Simulation summary

reaction RuCl2(CO)3* + H* → RuCl(CO)3* + HCl* on Ru/Si-terminated CsCl-type RuSi(110) precovered with 10.3 H per nm², in-plane cell area 0.97 nm²
functional: optB88-vdW//rev-vdW-DF2
remark: the same calculation in rev-vdW-DF2 missed its lab check on clean surfaces' barriers; an adsorbed state may be short-lived
activation barrier from the separately adsorbed reactants: 1.22 eV